Calculated properties

* hexagonal Ti in P6_3/mmc, #194, migration of the Rh interstitial: PBEsol on r2SCAN geometries (remark: not checked against measurements; activation energies built on it missed their lab check) migration barrier in all three dimensions 0.33 eV
* cubic InP in F-43m, #216, migration of the Ti interstitial, path: the lowest for long-range travel, charge +4: HSE06 migration barrier 2.31 eV
* orthorhombic SiTi in Pnma, #62, vacancy-mediated Zr diffusion, substituting for Ti, with an Ti vacancy partner, cell setting b < c < a: RPBE on r2SCAN geometries (remark: not checked against measurements; activation energies built on it missed their lab check) energy barrier for migration parallel to [010] 3.24 eV, E_m (3D), upper bound 3.75 eV, E_saddle,max (solute hops) − E_min (solute–vacancy pair) 3.04 eV
* TiSi2 in Cmcm, Ti migration by the vacancy mechanism, self-diffusion, axes a < c < b: RPBE on r2SCAN geometries (remark: not checked against measurements; an upper bound; activation energies built on it missed their lab check) barrier to migration parallel to the (010) plane 5.14 eV, E_m (3D), upper bound 6.24 eV
* diffusion of the interstitial B in bulk CsCl-type RuAl: r2SCAN (remark: not checked against measurements) migration energy 1.38 eV
* hexagonal Si2Ta in P6_222, #180, vacancy-mediated Sn diffusion, on the Si sublattice, in a pair with one Si vacancy: optB86b-vdW on r2SCAN geometries (remark: not checked against measurements; activation energies built on it missed their lab check) energy barrier for migration parallel to [1-10] 0.93 eV, E_m (3D), upper bound 1.12 eV, E_saddle,max (solute hops) − E_min (solute–vacancy pair) 0.63 eV
* diffusion of the pair of substitutional P and a vacancy on Si sites along the Σ11 (113)[1-10] symmetric tilt grain boundary in fluorite CoSi2: RPBE (remark: not checked against measurements; a lower path may exist) barrier height for diffusive migration along [1-10] 1.64 eV, barrier height for diffusive migration along [33-2] 2.38 eV, excess migration barrier over bulk for the easiest direction -0.13 eV, migration barrier in the easiest direction minus the bulk's, plus the segregation energy -1.44 eV
* trigonal NNb2 in P-31m, #162, vacancy-mediated Y diffusion, on the Nb sublattice, in a pair with one Nb vacancy: optB86b-vdW on r2SCAN geometries (remark: not checked against measurements; activation energies built on it missed their lab check) barrier to migration parallel to the (001) plane 3.34 eV, E_m (3D), upper bound 3.54 eV, E_saddle,max (solute hops) − E_min (solute–vacancy pair) 2.01 eV
* IrAl in Pm-3m, La migration by the vacancy mechanism, on Ir's site, paired with a vacancy of Ir: RPBE on r2SCAN geometries (remark: not checked against measurements; an upper bound; activation energies built on it missed their lab check) migration barrier in all three dimensions 3.61 eV, E_saddle,max (solute hops) − E_min (solute–vacancy pair) 0.89 eV
* V2N in P-31m, Cr migration by the interstitial mechanism: optB86b-vdW on r2SCAN geometries (remark: not checked against measurements) barrier to migration parallel to the (001) plane 1.16 eV, migration barrier in all three dimensions 1.47 eV, formation energy of the highest transition state for Cr migration, referenced to bulk Cr 5.45 eV
* hexagonal AlCTi2 in P6_3/mmc, #194, vacancy-mediated Ni diffusion, on the Al sublattice, in a pair with one Al vacancy: optB86b-vdW on r2SCAN geometries (remark: not checked against measurements; a lower path may be missing; activation energies built on it missed their lab check) barrier to migration parallel to the (001) plane 0.84 eV, E_saddle,max (solute hops) − E_min (solute–vacancy pair) 0.23 eV
* wurtzite BeO in P6_3mc, #186, migration of the Na interstitial, path: the lowest for long-range travel within one plane, charge +1: PBEsol (remark: not checked against measurements) migration barrier 0.47 eV, pressure derivative of the migration barrier, dE_m/dP 0.1 Å3, biaxial strain sensitivity of the activation energy for migration, (001) plane, tension positive 94 meV/%, strain sensitivity of the diffusion (migration) barrier, ∂E_m/∂ε, uniaxial stress along [100], tension positive 35 meV/%
* cubic NTi in Fm-3m, #225, vacancy-mediated Ir diffusion, on the N sublattice, in a pair with one N vacancy: RPBE on r2SCAN geometries (remark: not checked against measurements; activation energies built on it missed their lab check) migration barrier in all three dimensions 2.81 eV, E_saddle,max (solute hops) − E_min (solute–vacancy pair) 1.03 eV
* substitutional Cu–V_Al pair diffusion along the Σ3 (111)[1-10] symmetric tilt grain boundary in CsCl-type RhAl: r2SCAN (remark: not checked against measurements) barrier height for diffusive migration along [1-10] 2.20 eV, barrier height for diffusive migration along [11-2] 2.20 eV, excess migration barrier over bulk for the easiest direction -0.28 eV, migration barrier in the easiest direction minus the bulk's, plus the segregation energy -0.96 eV
* cubic Mo3Si in Pm-3n, #223, vacancy-mediated Al diffusion, on the Mo sublattice, in a pair with one Mo vacancy: optB86b-vdW on r2SCAN geometries (remark: not checked against measurements; an upper bound; activation energies built on it missed their lab check) migration barrier in all three dimensions 2.33 eV, E_saddle,max (solute hops) − E_min (solute–vacancy pair) 1.39 eV
* diffusion of the interstitial C along the coincidence interface of RuAl(110) with Ti-terminated TiN(111), 13:21 surface unit cells, twist angle 11.3°, in-plane strain in TiN of 1.7% and -1.2%: r2SCAN (remark: this method missed its lab check; an idealized interface) barrier height for diffusive migration along [001] 2.47 eV, barrier height for diffusive migration along [1-10] 2.47 eV, excess migration barrier over bulk for the easiest direction 0.76 eV, migration barrier in the easiest direction minus the bulk's, plus the segregation energy -0.97 eV